Relaxed structures from a DFT study of Mg on Zn's site at the perfect screw dislocation in ZnS (F-43m)

They can include metastable forms and reference structures, such as a clean host or a free molecule. Learned potentials proposed many of the starting structures, and made any amorphous part.

The defect in the dipole's cell (MgS288Zn287, charge +2), relaxed in r2SCAN:
576
Lattice="20.1315 -18.6379 1.9058 19.5898 18.6379 -1.9058 0 0 15.2456" pbc="T T T"
Zn 27.186 9.743 -0.754
Zn 24.978 6.639 -0.663
Zn 13.948 9.657 -0.686
S 24.98 8.971 -0.611
S 13.949 11.985 -0.634
S 22.78 5.849 -0.549
Zn 18.361 6.573 -0.537
S 18.363 8.906 -0.545
Zn 20.559 9.703 -0.521
S 20.55 12.035 -0.402
Zn 16.14 12.771 -0.441
Zn 22.744 12.833 -0.439
S 16.104 15.096 -0.189
S 22.697 15.163 -0.208
Zn 18.283 15.903 -0.137
S 1.879 -0.383 0.164
Zn 4.059 0.426 0.216
Zn 37.174 0.353 0.245
S 34.988 -0.458 0.335
Zn 11.915 -2.745 0.399
S 8.468 -0.35 0.411
S 4.029 2.751 0.446
Zn 32.726 3.445 0.634
Zn 6.219 3.535 0.621
S 29.743 -3.5 0.668
Zn 30.498 0.348 0.747
S 6.224 5.864 0.67
Zn 29.679 -5.828 0.821
S 30.518 2.674 0.833
S 32.713 5.782 0.783
Zn 8.432 6.606 0.89
Zn 28.296 6.615 1.015
Zn 10.639 9.69 0.965
Zn 9.794 -5.764 1.124
S 10.655 2.678 1.067
S 12.852 5.778 1.123
S 28.29 8.95 1.125
Zn 10.632 0.35 1.161
S 26.086 5.869 1.231
S 15.057 8.882 1.232
S 7.591 -6.557 1.303
Zn 12.863 3.441 1.269
Zn 26.082 3.544 1.279
Zn 15.055 6.55 1.277
Zn 23.868 9.736 1.311
S 9.807 -3.43 1.36
S 28.329 -0.404 1.421
S 17.286 2.68 1.44
S 23.893 2.75 1.449
S 19.473 5.812 1.375
Zn 21.669 6.61 1.36
S 21.67 8.943 1.378
Zn 17.254 9.67 1.359
S 23.861 12.07 1.445
Zn 31.828 -2.762 1.543
Zn 19.478 3.481 1.483
S 17.248 12.001 1.461
Zn 19.438 12.801 1.517
Zn 5.292 -2.664 1.631
S 15.129 -0.459 1.569
S 21.74 -0.383 1.732
Zn 17.314 0.35 1.655
Zn 23.921 0.426 1.673
S 19.394 15.129 1.748
Zn 21.578 15.937 1.726
S 19.661 -3.509 2.06
Zn 15.253 -2.765 2.075
Zn 21.844 -2.702 2.082
S 5.166 -0.358 2.104
S 38.301 -0.416 2.121
Zn 0.765 0.392 2.091
S 26.289 -3.452 2.222
Zn 19.749 -15.155 2.321
Zn 19.707 -5.838 2.292
S 13.083 -3.556 2.31
Zn 33.845 0.314 2.292
Zn 7.336 0.448 2.319
S 17.557 -15.955 2.368
S 19.744 -12.823 2.432
Zn 21.939 -12.027 2.445
S 21.942 -9.693 2.429
S 17.518 -6.635 2.351
S 24.135 -6.569 2.361
Zn 28.475 -2.669 2.368
Zn 15.326 -12.085 2.533
Zn 17.523 -8.968 2.452
Zn 24.14 -8.904 2.496
Zn 26.338 -5.79 2.475
S 31.672 -0.524 2.501
S 33.833 2.653 2.509
S 7.334 2.766 2.538
S 15.328 -9.752 2.581
Zn 13.104 -5.874 2.555
S 28.562 -9.697 2.686
Zn 31.607 6.579 2.715
S 30.78 -6.617 2.767
Zn 29.406 3.478 2.782
S 9.541 5.812 2.824
Zn 10.904 -8.92 2.861
Zn 9.537 3.477 2.929
S 29.402 5.813 2.89
S 11.746 8.902 2.899
S 10.902 -6.583 2.984
Zn 11.748 6.568 3.006
Zn 24.977 6.638 3.149
Zn 13.952 9.65 3.129
Zn 27.186 9.742 3.057
Zn 32.979 -5.886 3.175
Zn 6.473 -5.786 3.24
S 11.804 -0.521 3.216
S 13.969 2.648 3.206
S 27.204 2.743 3.156
S 16.164 5.777 3.198
S 24.979 8.97 3.2
S 13.954 11.978 3.185
Zn 27.209 0.421 3.347
Zn 16.166 3.443 3.325
S 22.779 5.848 3.263
Zn 18.36 6.573 3.275
S 18.363 8.905 3.267
Zn 20.558 9.703 3.29
S 32.965 -3.569 3.434
Zn 8.588 -2.622 3.42
Zn 13.979 0.307 3.426
S 20.591 2.717 3.401
Zn 22.782 3.519 3.351
S 20.55 12.036 3.409
Zn 16.143 12.768 3.373
Zn 22.743 12.834 3.372
S 6.42 -3.448 3.489
Zn 35.133 -2.763 3.647
S 18.441 -0.418 3.591
S 25.032 -0.365 3.592
Zn 20.626 0.39 3.617
S 16.107 15.092 3.629
S 22.697 15.164 3.603
Zn 18.285 15.903 3.677
Zn 18.547 -2.737 3.944
S 16.369 -3.543 3.999
S 22.969 -3.476 4.013
S 1.879 -0.382 3.975
Zn 4.059 0.427 4.027
Zn 25.156 -2.67 4.078
S 34.994 -0.458 4.147
Zn 37.178 0.354 4.058
S 20.862 -15.919 4.214
S 20.822 -6.6 4.209
Zn 23.016 -5.807 4.246
Zn 11.915 -2.746 4.21
S 8.468 -0.351 4.223
Zn 16.439 -15.19 4.294
Zn 23.052 -15.119 4.261
Zn 18.632 -12.063 4.344
Zn 20.83 -8.935 4.328
Zn 16.406 -5.869 4.253
S 4.03 2.752 4.257
S 16.436 -12.856 4.423
S 23.05 -12.788 4.353
S 18.635 -9.728 4.355
S 25.252 -9.669 4.418
S 14.217 -6.651 4.449
S 27.456 -6.562 4.414
S 29.68 -3.449 4.398
Zn 32.727 3.447 4.446
Zn 6.22 3.537 4.432
Zn 25.247 -12.002 4.468
Zn 14.217 -8.981 4.5
S 6.225 5.866 4.481
Zn 27.458 -8.901 4.564
Zn 29.661 -5.783 4.614
Zn 30.502 0.351 4.556
S 30.52 2.678 4.647
S 32.714 5.783 4.595
S 12.011 -9.723 4.736
Zn 8.433 6.609 4.701
Zn 28.295 6.611 4.824
Zn 10.636 9.71 4.771
Zn 9.793 -5.765 4.936
S 10.655 2.678 4.879
S 12.854 5.776 4.937
S 28.29 8.947 4.935
Zn 10.631 0.35 4.973
S 26.088 5.856 5.035
S 15.06 8.879 5.047
S 7.591 -6.558 5.114
Zn 12.863 3.439 5.082
Zn 26.09 3.525 5.073
Zn 15.057 6.548 5.091
Zn 23.867 9.737 5.121
S 9.807 -3.431 5.171
S 19.472 5.812 5.187
Zn 21.668 6.611 5.17
S 21.669 8.943 5.189
Zn 17.256 9.668 5.172
Zn 31.794 -2.744 5.337
S 28.333 -0.367 5.27
S 17.284 2.68 5.251
S 23.895 2.746 5.257
Zn 19.477 3.481 5.294
S 17.25 11.999 5.274
S 23.86 12.071 5.256
Zn 19.439 12.8 5.329
Zn 5.292 -2.664 5.442
S 15.128 -0.459 5.38
S 21.742 -0.385 5.542
Zn 17.312 0.35 5.466
Zn 23.925 0.424 5.483
Zn 21.58 15.937 5.538
S 19.397 15.128 5.56
S 19.665 -3.509 5.87
Zn 15.252 -2.765 5.886
Zn 21.85 -2.703 5.89
S 5.166 -0.357 5.916
S 38.303 -0.417 5.934
Zn 0.766 0.392 5.903
S 26.286 -3.449 6.035
Zn 19.75 -15.154 6.133
Zn 19.708 -5.838 6.103
S 13.082 -3.557 6.121
Zn 28.458 -2.627 6.139
Zn 33.847 0.312 6.102
Zn 7.336 0.449 6.131
S 17.558 -15.954 6.179
S 19.745 -12.822 6.243
S 21.943 -9.692 6.24
S 17.519 -6.634 6.162
S 24.135 -6.568 6.173
Zn 15.326 -12.084 6.345
Zn 21.939 -12.026 6.256
Zn 17.524 -8.967 6.263
Zn 24.14 -8.903 6.308
Zn 26.337 -5.787 6.289
S 31.67 -0.521 6.313
S 33.834 2.652 6.321
S 7.334 2.768 6.349
S 15.328 -9.751 6.393
Zn 13.103 -5.875 6.367
S 28.563 -9.692 6.497
Zn 31.608 6.581 6.527
S 30.77 -6.593 6.562
Zn 29.405 3.483 6.594
S 9.542 5.814 6.635
Zn 10.903 -8.922 6.672
Zn 9.537 3.479 6.74
S 29.403 5.817 6.701
S 11.743 8.911 6.705
S 10.902 -6.585 6.795
Zn 11.746 6.575 6.815
Zn 13.95 9.654 6.939
Zn 27.185 9.742 6.867
Zn 32.973 -5.877 6.983
S 11.804 -0.521 7.027
S 13.97 2.648 7.019
S 27.2 2.762 6.971
S 16.165 5.776 7.012
Zn 24.978 6.637 6.951
S 24.98 8.969 7.008
S 13.952 11.981 6.992
Zn 6.473 -5.786 7.051
Zn 16.167 3.442 7.137
S 22.779 5.847 7.071
Zn 18.362 6.572 7.087
S 18.364 8.904 7.079
Zn 20.559 9.703 7.102
S 32.95 -3.562 7.232
Zn 8.589 -2.621 7.232
Zn 13.979 0.307 7.238
Zn 27.204 0.444 7.175
S 20.592 2.717 7.211
Zn 22.783 3.518 7.158
S 20.551 12.035 7.221
Zn 16.141 12.769 7.183
Zn 22.744 12.834 7.184
S 6.42 -3.448 7.3
S 18.44 -0.418 7.401
S 25.03 -0.36 7.406
Zn 20.625 0.39 7.424
S 16.107 15.093 7.434
S 22.698 15.164 7.414
Zn 35.121 -2.764 7.456
Zn 18.284 15.903 7.486
S 16.369 -3.542 7.81
S 22.97 -3.474 7.824
Zn 18.548 -2.737 7.753
S 1.879 -0.382 7.787
Zn 4.059 0.428 7.839
Zn 25.158 -2.665 7.894
Zn 37.177 0.353 7.869
S 20.863 -15.918 8.026
S 20.823 -6.6 8.021
Zn 11.915 -2.746 8.021
S 34.993 -0.459 7.959
S 8.468 -0.35 8.034
Zn 16.44 -15.19 8.106
Zn 23.053 -15.118 8.072
Zn 20.83 -8.934 8.14
Zn 16.406 -5.868 8.064
Zn 23.017 -5.804 8.058
S 4.03 2.752 8.069
S 16.436 -12.856 8.235
S 23.051 -12.787 8.164
Zn 18.632 -12.063 8.156
S 18.635 -9.728 8.166
S 25.253 -9.667 8.23
S 27.456 -6.558 8.226
S 29.669 -3.433 8.186
Zn 6.22 3.538 8.244
Zn 25.248 -12.001 8.279
Zn 14.217 -8.98 8.312
S 14.217 -6.649 8.26
Zn 32.728 3.448 8.257
S 6.225 5.867 8.292
Zn 27.458 -8.897 8.376
Zn 29.659 -5.766 8.419
Zn 30.493 0.357 8.368
S 32.714 5.785 8.406
S 12.011 -9.721 8.548
S 30.519 2.683 8.458
Zn 8.433 6.611 8.512
Zn 28.296 6.617 8.634
Zn 10.634 9.716 8.579
Zn 9.793 -5.765 8.746
S 10.655 2.679 8.69
S 12.853 5.778 8.746
S 28.29 8.952 8.746
Zn 10.632 0.351 8.784
S 26.085 5.872 8.844
S 7.591 -6.557 8.924
Zn 12.863 3.442 8.893
Zn 26.081 3.547 8.88
Zn 15.056 6.55 8.902
S 15.059 8.881 8.857
Zn 23.869 9.735 8.931
S 9.807 -3.431 8.982
S 19.474 5.811 8.998
Zn 21.67 6.61 8.981
S 21.671 8.942 9
Zn 17.255 9.669 8.983
Zn 31.781 -2.743 9.14
S 28.328 -0.357 9.087
S 17.286 2.679 9.063
S 23.892 2.751 9.067
Zn 19.48 3.481 9.106
S 17.249 11.999 9.085
S 23.861 12.069 9.067
Zn 19.439 12.8 9.14
S 15.129 -0.459 9.192
Zn 5.293 -2.664 9.254
Zn 17.314 0.35 9.278
Zn 23.917 0.427 9.292
Zn 21.579 15.937 9.349
S 21.737 -0.384 9.352
S 19.396 15.128 9.37
S 19.661 -3.509 9.68
Zn 15.253 -2.765 9.698
Zn 21.845 -2.703 9.698
S 5.167 -0.357 9.727
S 38.302 -0.417 9.746
Zn 0.765 0.392 9.715
S 26.287 -3.445 9.847
Zn 19.75 -15.154 9.944
Zn 19.708 -5.838 9.914
S 13.083 -3.556 9.932
Zn 33.845 0.313 9.912
Zn 7.337 0.449 9.942
S 17.559 -15.955 9.99
S 17.518 -6.634 9.973
S 24.135 -6.566 9.985
Zn 28.463 -2.621 9.952
S 19.745 -12.822 10.054
Zn 21.94 -12.026 10.068
S 21.943 -9.692 10.052
Zn 17.524 -8.967 10.074
Zn 24.141 -8.901 10.12
Zn 26.338 -5.782 10.101
S 31.668 -0.516 10.122
S 33.835 2.654 10.131
Zn 15.327 -12.083 10.156
S 15.328 -9.75 10.204
Zn 13.104 -5.873 10.178
S 7.334 2.768 10.16
S 28.563 -9.691 10.308
Zn 31.61 6.585 10.338
S 30.766 -6.587 10.368
Zn 29.405 3.493 10.403
S 9.542 5.815 10.446
Zn 10.904 -8.919 10.483
S 29.404 5.826 10.512
S 11.743 8.911 10.511
S 10.903 -6.582 10.607
Zn 9.537 3.479 10.551
Zn 11.746 6.576 10.625
Zn 13.949 9.657 10.749
Zn 27.186 9.744 10.679
Zn 32.97 -5.877 10.79
S 11.805 -0.521 10.839
S 13.97 2.649 10.829
S 27.193 2.792 10.775
S 16.165 5.777 10.822
Zn 24.978 6.64 10.767
S 24.98 8.972 10.821
S 13.95 11.985 10.801
Zn 6.473 -5.786 10.862
Zn 16.167 3.443 10.948
S 22.781 5.849 10.884
Zn 18.362 6.572 10.898
S 18.364 8.905 10.89
Zn 20.56 9.703 10.913
S 32.958 -3.56 11.028
Zn 8.589 -2.621 11.043
Zn 13.98 0.308 11.049
Zn 27.183 0.481 10.963
S 20.593 2.717 11.023
Zn 22.785 3.519 10.971
S 20.55 12.035 11.033
Zn 16.14 12.769 10.993
Zn 22.744 12.833 10.995
S 6.421 -3.448 11.111
S 18.441 -0.418 11.213
S 25.024 -0.357 11.213
Zn 20.626 0.39 11.238
S 16.108 15.094 11.244
S 22.697 15.163 11.226
Zn 35.126 -2.763 11.263
Zn 18.285 15.903 11.297
S 16.37 -3.542 11.622
S 22.962 -3.474 11.632
Zn 18.549 -2.737 11.565
S 1.879 -0.382 11.599
Zn 25.15 -2.665 11.702
Zn 4.059 0.427 11.65
Zn 37.174 0.353 11.681
S 20.863 -15.919 11.837
S 20.822 -6.6 11.832
Zn 11.916 -2.745 11.833
S 34.989 -0.459 11.771
S 8.469 -0.35 11.845
Zn 16.441 -15.19 11.916
Zn 23.052 -15.119 11.884
Zn 16.407 -5.867 11.875
Zn 23.016 -5.804 11.869
S 4.03 2.751 11.88
S 16.437 -12.855 12.046
S 23.05 -12.788 11.976
Zn 18.633 -12.063 11.967
S 18.635 -9.728 11.977
S 25.253 -9.668 12.041
Zn 20.83 -8.934 11.951
S 27.455 -6.559 12.037
S 29.668 -3.426 11.991
Zn 25.247 -12.001 12.09
Zn 14.219 -8.978 12.123
S 14.218 -6.648 12.072
Zn 6.22 3.537 12.055
Zn 32.734 3.457 12.066
S 6.225 5.866 12.104
Zn 27.458 -8.896 12.187
Zn 29.655 -5.751 12.223
Zn 30.5 0.379 12.166
S 32.718 5.792 12.217
S 30.527 2.702 12.265
Zn 8.433 6.61 12.323
S 12.012 -9.717 12.359
Zn 28.297 6.618 12.448
Zn 10.636 9.713 12.387
S 10.655 2.679 12.501
Zn 9.794 -5.764 12.558
Zn 10.632 0.351 12.595
S 12.853 5.779 12.556
S 28.291 8.953 12.559
S 7.592 -6.556 12.736
Zn 12.863 3.442 12.703
Zn 26.083 3.548 12.7
S 26.086 5.874 12.661
Zn 15.056 6.551 12.712
S 15.057 8.883 12.667
Zn 23.869 9.736 12.744
S 9.807 -3.43 12.794
S 19.474 5.812 12.81
Zn 21.67 6.61 12.793
S 21.671 8.943 12.812
Zn 17.254 9.67 12.794
Zn 31.791 -2.756 12.927
S 28.317 -0.273 12.859
S 17.286 2.68 12.875
S 23.894 2.752 12.881
Zn 19.48 3.481 12.917
S 17.248 12 12.895
S 23.861 12.07 12.879
S 15.129 -0.459 13.003
Zn 19.438 12.8 12.951
Zn 5.292 -2.664 13.065
Zn 17.314 0.35 13.089
Zn 23.919 0.428 13.103
S 21.739 -0.383 13.165
S 19.395 15.128 13.182
Zn 21.578 15.936 13.161
S 19.662 -3.509 13.493
Zn 15.253 -2.764 13.509
Zn 21.847 -2.703 13.51
S 5.166 -0.358 13.538
Zn 0.765 0.392 13.526
S 38.302 -0.417 13.556
Zn 19.708 -5.837 13.725
S 13.083 -3.555 13.744
S 26.256 -3.456 13.652
Zn 33.836 0.307 13.724
S 17.557 -15.956 13.802
Zn 19.749 -15.156 13.755
S 17.519 -6.633 13.785
S 24.129 -6.574 13.797
Zn 7.336 0.449 13.753
S 19.744 -12.824 13.866
Zn 21.938 -12.028 13.879
S 21.94 -9.695 13.863
Zn 17.525 -8.966 13.886
Zn 24.138 -8.906 13.93
Zn 26.328 -5.784 13.907
Mg 28.508 -2.531 13.894
S 31.651 -0.526 13.926
S 33.83 2.649 13.942
Zn 15.33 -12.08 13.967
S 15.33 -9.748 14.016
Zn 13.104 -5.873 13.989
S 7.334 2.767 13.972
S 28.564 -9.692 14.119
Zn 31.61 6.584 14.15
S 30.769 -6.59 14.174
Zn 29.41 3.489 14.216
Zn 10.904 -8.918 14.295
S 9.542 5.814 14.258
S 29.405 5.823 14.325
S 11.742 8.909 14.323
S 10.903 -6.581 14.418
Zn 9.537 3.478 14.363
Zn 11.746 6.574 14.435
Zn 32.97 -5.869 14.601
S 13.97 2.649 14.64
S 27.196 2.794 14.601
S 16.164 5.777 14.633
Zn 6.473 -5.786 14.674
S 11.804 -0.521 14.65
S 32.956 -3.552 14.839
Zn 27.187 0.488 14.781
S 20.593 2.717 14.835
Zn 16.166 3.444 14.759
Zn 22.784 3.519 14.785
S 6.42 -3.448 14.923
Zn 8.589 -2.621 14.855
Zn 13.979 0.308 14.86
S 18.441 -0.418 15.025
S 25.029 -0.355 15.027
Zn 35.126 -2.762 15.071
Zn 20.626 0.39 15.05
S 16.37 -3.542 15.433
Zn 18.549 -2.736 15.377
S 22.958 -3.475 15.452
Zn 25.14 -2.669 15.505
S 20.862 -15.919 15.649
S 20.82 -6.601 15.644
Zn 16.437 -15.193 15.728
Zn 23.052 -15.119 15.695
Zn 16.407 -5.868 15.687
Zn 23.014 -5.807 15.68
S 23.049 -12.789 15.787
Zn 18.631 -12.064 15.779
S 18.634 -9.729 15.789
Zn 20.829 -8.935 15.762
S 27.458 -6.564 15.847
S 16.436 -12.858 15.858
Zn 25.247 -12.004 15.902
S 25.251 -9.671 15.852
Zn 14.218 -8.978 15.935
S 14.218 -6.649 15.883
Zn 27.456 -8.902 15.998
S 12.012 -9.718 16.171
